{"compound": "TlBa2NbO6", "space_group": "#87", "method": "G0W0@r2SCAN, with spin-orbit coupling where it matters, at 300 K", "electron DOS effective mass (G0W0) [m₀]": 0.53}
{"compound": "chromium oxyhydroxide", "space_group": "#31", "system": "(110) slab", "method": "r2SCAN+U", "surface energy [J/m2]": 1.3}
{"compound": "Li2Mn2N3", "space_group": "#12", "method": "r2SCAN meta-GGA", "rigidity modulus [GPa]": 37, "Young's modulus (Y) [GPa]": 96}
{"compound": "Be2Ge3O8", "space_group": "P2/m", "method": "r2SCAN meta-GGA", "volume per atom [Å3/atom]": 9}
{"compound": "ZnAl2SnN4", "space_group": "#111", "system": "temperature: 300, grain: 20", "method": "Boltzmann equation in PET-MAD, on a structure that the potential relaxed and DFT didn't", "MLIP-BTE fraction of phonon thermal conductivity arising from intermode tunneling at 300 K [%]": 0.16, "fractional four-phonon scattering rate Γ_4/Γ_tot of heat-carrying phonons at 300 K from the Boltzmann transport equation (BTE) using an ML interatomic potential [%]": 2.8, "phonon mean-free-path at a normalised accumulated thermal conductivity of 0.5 at 300 K (Peierls–Boltzmann equation, ML interatomic potential) [nm]": 253.8, "300 K lattice thermal conductivity (LTC) along a from the Peierls–Boltzmann equation using a machine-learned potential [W/mK]": 82.22, "b-axis lattice thermal conductivity at 300 K (machine-learned interatomic potential, phonon BTE) [W/mK]": 82.22, "κ_ph ∥ c (300 K, BTE, ML potential) [W/mK]": 66.11}
{"compound": "Rb2GeBr6", "space_group": "#225", "method": "HSE06 hybrid DFT", "computed E_g^dir [eV]": 1.60, "computed band gap in the presence of spin-orbit coupling [eV]": 1.50}
{"compound": "Ta2Mo4C3N3", "space_group": "#189", "method": "r2SCAN meta-GGA", "E_form [eV/atom]": -0.6}
{"compound": "TlNbO2F2", "space_group": "#157", "method": "DD-RSH-CAM with spin-orbit coupling", "computed E_g [eV]": 5.4}
{"compound": "Li2CuVSe4", "space_group": "#111", "system": "temperature: 300", "method": "r2SCAN meta-GGA", "lattice contribution to the thermal conductivity at 300 K, maximized over direction (Boltzmann equation, r2SCAN functional) [W/mK]": 7.12, "average LTC at 300 K excluding isotope scattering, from r2SCAN Boltzmann transport calculations [W/mK]": 3.84, "4-phonon to total scattering rate ratio for heat-carrying modes (phonon BTE, r2SCAN, 300 K) [%]": 31.2, "thermal-conductivity-weighted median phonon mean free path at 300 K from r2SCAN BTE calculations [nm]": 53.3, "BTE-calculated LTC along the a axis at 300 K using r2SCAN [W/mK]": 2.11, "b-axis κ_l at T = 300 K obtained by solving the BTE with the r²SCAN functional [W/mK]": 2.11}
{"compound": "Hf3Pd", "space_group": "#63", "method": "r2SCAN meta-GGA", "E_form [eV/atom]": -0.3}
{"compound": "La4Ag3AuTe8", "space_group": "#1", "method": "r2SCAN meta-GGA", "net spin moment [μ_B/atom]": 0.0}
{"compound": "magnesium indium selenide", "space_group": "#166", "method": "r2SCAN+rVV10", "volume per atom [Å3/atom]": 27}
{"compound": "tantalum borate", "space_group": "#141", "system": "temperature: 300", "method": "HSE06 hybrid DFT", "largest eigenvalue of the κ_l tensor at 300 K (HSE06 + BTE) [W/mK]": 55.72, "average lattice thermal conductivity without isotope scattering at 300 K from the Boltzmann transport equation using HSE06 [W/mK]": 48.54, "HSE06-BTE ratio of four-phonon to total scattering for heat-conducting modes at T = 300 K [%]": 2.5, "phonon mean-free-path at a normalised accumulated thermal conductivity of 0.5 at 300 K (Peierls–Boltzmann equation, HSE06) [nm]": 196.1, "lattice contribution to the a-axis thermal conductivity at 300 K (HSE06 + BTE) [W/mK]": 44.69, "b-axis lattice thermal conductivity at 300 K (HSE06, phonon BTE) [W/mK]": 44.69}
{"compound": "LaGa2N3", "space_group": "Cmc21", "system": "(100) surface", "method": "r2SCAN meta-GGA", "surface energy [J/m2]": 1.2}
{"compound": "Eu2BN2Br", "space_group": "#166", "method": "r2SCAN meta-GGA", "E_form [eV/atom]": -1.6}
{"compound": "Hf3TeSe5", "space_group": "#157", "method": "HSE06 hybrid DFT", "computed E_g^dir [eV]": 1.87}
{"compound": "Tc5Si3", "space_group": "#140", "system": "(112) slab", "method": "DFT (PBEsol)", "WF [eV]": 4.8}
{"compound": "K2TlGaSn4", "space_group": "#9", "system": "temperature: 300", "method": "r2SCAN meta-GGA", "lattice contribution to the thermal conductivity at 300 K, maximized over direction (Boltzmann equation, r2SCAN functional) [W/mK]": 0.93, "average LTC at 300 K excluding isotope scattering, from r2SCAN Boltzmann transport calculations [W/mK]": 0.85, "4-phonon to total scattering rate ratio for heat-carrying modes (phonon BTE, r2SCAN, 300 K) [%]": 8.9, "thermal-conductivity-weighted median phonon mean free path at 300 K from r2SCAN BTE calculations [nm]": 64.4, "BTE-calculated LTC along the a axis at 300 K using r2SCAN [W/mK]": 0.93, "b-axis κ_l at T = 300 K obtained by solving the BTE with the r²SCAN functional [W/mK]": 0.82}
{"compound": "CaAu2O6", "space_group": "#162", "method": "r2SCAN meta-GGA", "B_0 [GPa]": 108}
{"compound": "WRe3C2", "space_group": "#156", "method": "r2SCAN meta-GGA", "net spin moment [μ_B/atom]": 0.0}
{"compound": "Be2SiC2", "space_group": "#137", "method": "r2SCAN meta-GGA", "computed E_g^dir [eV]": 1.40}
{"compound": "MgAl2SiN4", "space_group": "I-42m", "method": "DD-r2SCANH", "computed E_g [eV]": 5.5}
{"compound": "La3NdNi2Ti2O12", "space_group": "#2", "method": "r2SCAN meta-GGA", "rigidity modulus [GPa]": 79, "Young's modulus (Y) [GPa]": 205}
{"compound": "KAuTe", "space_group": "#194", "system": "(11-24) slab", "method": "r2SCAN meta-GGA", "VBM depth below vacuum [eV]": 4.0}